Compound  System  Functional  Remark  Mean height above the valence-band top of the Zr d level resonant with the conduction band [eV]  Offset from the valence band maximum to the low-energy edge of the zirconium d resonance in the conduction band [eV]  Highest energy of the Zr d manifold in the CB relative to the VB edge [eV]  Fractional occupation of the Zr d level in the conduction band [%]  Zr character of the Zr d level in the conduction band [%]
C2/m β-Ga2O3 with 2.5% Zr substitution on the Ga sublattice (9.5×10²⁰ dopants/cm³)  ordered neutral dopants, site CN = 6 (O neighbors), undoped-host lattice (r2SCAN), w/o SOC  HSE06 on r2SCAN geometries  not checked against measurements  6.43  6.13  6.80  0.0  58
heavily zirconium-doped In2O3 (Ia-3) with 6.25% indium-site substitution (1.9×10²¹ cm⁻³)  neutral dopants periodically arranged on sites of symmetry 2 with 6-fold oxygen coordination, undoped lattice constants from r2SCAN, SOC omitted  TASK on r2SCAN geometries  not checked against measurements; another form is close in energy, and other methods may prefer it  6.09  5.32  6.76  0.0  53
zirconium-doped P6₃mc ZnO with 2.08% substitution on the zinc sublattice (8.8×10²⁰ dopant atoms/cm³)  non-SOC calculation, ordered array of neutral impurities, host at its undoped r2SCAN lattice constants  TASK on r2SCAN geometries  not checked against measurements  4.58  4.52  4.67  0.0  68
InGaZnO4 in the R3m structure with 25% Zr occupancy of the In positions (dopant density 3.1×10²¹ cm⁻³)  crystalline, Ga and Zn in distinct layers, ordered neutral dopants, lattice constants fixed at pristine r2SCAN values, SOC neglected  TASK on r2SCAN geometries  not checked against measurements  5.33  4.68  6.22  0.0  65